compound; system; theory; remark; result
neutral-water cleavage of the Si-Si bond in SiH3-SiH3, a cluster model for silicon, in the aqueous phase; no further explicit waters, etchant at 1 mol/L, direct path with no adduct; ωB97M-V/SMD//B3LYP-D4; "this method missed its lab check; a structure keeps a stray imaginary mode"; relative Gibbs energy of the pre-reactive complex (25 °C, separated reactants as zero) 10.6 kJ mol⁻¹
H3PO4-mediated Ga–N bond scission in the GaN model cluster Ga(OH)2(H2O)-NH2 in water; 3 further explicit waters, etchant at 1 mol/L, a path on which the metal first binds the new group; ωB97M-V/SMD//B3LYP-D4; "this method missed its lab check; includes the metal's uptake of water; the metal may hold too few waters"; "relative Gibbs energy of the pre-reactive complex (25 °C, separated reactants as zero) -4.1 kJ mol⁻¹; activation free energy from the separated reactants to the first transition state (Ga–O bond formation) at 25 °C 12.2 kJ mol⁻¹"
aqueous cleavage of the Si-O bond of Si-OH at a corner of the cube Si8O12, whose other corners bear H (a cluster model of SiO2) by F⁻; 3 further explicit waters, etchant at 1 mol/L, associative path; ωB97M-V/C-PCM//B3LYP-D4; this method missed its lab check; "relative Gibbs energy of the pre-reactive complex (25 °C, separated reactants as zero) 17.4 kJ mol⁻¹; activation free energy from the separated reactants to the first transition state (Si–F bond formation) at 25 °C 45.6 kJ mol⁻¹; Gibbs free energy of the intermediate (adduct) relative to the separated reactants at 25 °C 17.1 kJ mol⁻¹; G_rel(TS2) at 25 °C (Si–O bond rupture, isolated reactants = 0) 109.1 kJ mol⁻¹; ΔG(separated reactants → product complex) at 25 °C 98.7 kJ mol⁻¹"
the aqueous cleavage of the Si-N bond of Si(SiH3)3-NHSiH3 (a cluster model of silicon-rich nitride) by HF; 3 further explicit waters, etchant at 1 mol/L, associative path; LC-ωPBE-D3(BJ)/SMD//B3LYP-D4; this method missed its lab check; "relative Gibbs energy of the pre-reactive complex (25 °C, separated reactants as zero) 25.9 kJ mol⁻¹; activation free energy from the separated reactants to the first transition state (Si–F bond formation) at 25 °C 58.4 kJ mol⁻¹; Gibbs free energy of the intermediate (adduct) relative to the separated reactants at 25 °C 6.3 kJ mol⁻¹; ΔG(separated reactants → product complex) at 25 °C -0.7 kJ mol⁻¹"